{"formula": "CoSi₂ (cobalt disilicide)", "sg": "Fm3̄m", "case": "interstitial Mn atom", "xc": "PBEsol", "remark": "not checked against measurements", "formation energy relative to the most stable Mn site in the extreme Co-rich limit, where a native defect has zero formation energy [eV]": 0.00, "formation energy relative to the most stable Mn site in the extreme Si-rich limit, where a native defect has zero formation energy [eV]": 0.00, "defect formation energy relative to the lowest-energy Mn site, with chemical potentials halfway between their extremes [eV]": 0.00}
{"formula": "NiAl (nickel monoaluminide)", "sg": "Pm3̄m", "case": "Mn at the Ni position", "xc": "RPBE", "remark": "not checked against measurements; it's magnetic in only some functionals", "formation energy relative to the most stable Mn site in the extreme Ni-rich limit, where a native defect has zero formation energy [eV]": 1.22, "formation energy relative to the most stable Mn site in the extreme Al-rich limit, where a native defect has zero formation energy [eV]": 0.00, "defect formation energy relative to the lowest-energy Mn site, with chemical potentials halfway between their extremes [eV]": 0.31}